Computed values

1. baddeleyite (zirconium dioxide), V_O–Al_Zr complex, charge 0, spin 1/2, on the O site with 3 Zr at a mean 2.09 Å, about C1 symmetry, nucleus: Zr with 7 O at 2.07 to 2.29 Å, 3.4 Å from the atom with the most spin: r2SCAN on HSE06 geometries net spin on the atom (in its Voronoi cell) 0.009 electrons
2. bare Cu2O (111) substrate, C atom (in C2H5; bonded to 2 H and C, and to O of the surface) of reacted AlEt3 (split into C4H10Al (on Cu and O) and C2H5O (with O from the slab, with no bond to the surface)), surface coverage 0.81 nm⁻²: HSE06 ΔSCF on r2SCAN+rVV10 geometries (remark: its lab check passed, but had no case like this; another termination may be more stable; the surface is metastable, as it has a lower form; other products may be lower; less sure, as electrons probably drifted into a level that the hole pulls down) core-level C 1s binding energy (from the vacuum level of the adsorbate-free surface, calibrated to one measured line) 291.82 eV